* a-InGaZnO4 (cooling rate 270 K/ps), Zn atom (bonded to 4 O; to 5 O without the defect; 2.58 Å from the defect) at interstitial H (charge -1; as a hydroxyl; nearest metals Zn at 2.5 Å, Ga at 2.6 Å, Zn at 2.6 Å, Ga at 2.8 Å and In at 2.8 Å): LAK on r2SCAN geometries (remark: such values missed their lab check; a learned potential made the glass; it may ionize in a larger cell; metals trap two of the electrons, and in HSE06 such forms are almost never as stable as charge +1) ⁶⁷Zn NQCC (C_Q) 19.7 MHz